Simulation summary

RhAsSe (space group P213) by PET-OMAD-S+D3(BJ) (machine-learned potential) → heat of formation -0.62 eV/atom
Sn4CuIr (space group P4/mmm, tetragonal) by SCAN (remark: doubtful: it includes the strain energy of another functional's geometry) → heat of formation -0.13 eV/atom
PNbO4 (space group I41/a, tetragonal) by SevenNet-0 (machine-learned potential) → heat of formation -2.05 eV/atom
Pt2NaSe3 (space group R-3m, rhombohedral) by r2SCAN meta-GGA → heat of formation -0.67 eV/atom
Ba2LuBiO6 (space group R-3) by GGA-PBEsol → heat of formation -2.51 eV/atom
CdZnRh10 (space group I4/mmm, tetragonal) by GGA-PBEsol → heat of formation -0.02 eV/atom
TiLuNO2 (space group I212121, orthorhombic) by GGA-PBEsol → heat of formation -2.72 eV/atom
WSi5C6 (space group C222, orthorhombic) by r2SCAN+SOC → heat of formation 0.03 eV/atom
CuW4 (space group I4/mmm, tetragonal) by BEEF-vdW → heat of formation 0.28 eV/atom
Ag2CdSnS3Se (space group Cm) by WC (remark: doubtful: it includes the strain energy of another functional's geometry) → heat of formation -0.31 eV/atom
RbCsH2Br4 (space group I422, tetragonal) by WC → heat of formation -1.31 eV/atom
Sc3N2S (space group Immm, orthorhombic) by GGA-PBEsol → heat of formation -1.94 eV/atom